DFT results

With PBEsol, we obtain for neutral antisite As on the Ga sublattice (AsGa) (next to 3 As and 1 Sb) in InGaAsSb (P1, #1) (32-atom simulation cell, with respect to the elemental phases) an E_f of 1.4 eV.
With HSE06, we obtain for Ge substituting for Ga (site 3 of 3) in Ca2Cu3ZnGa4 (P-4m2) (1 in 16) (remark: doubtful: the cells may differ in a second way, such as a distortion that only some of them made, so their differences needn't come from the stated change) an energy of substitution of -0.4 eV.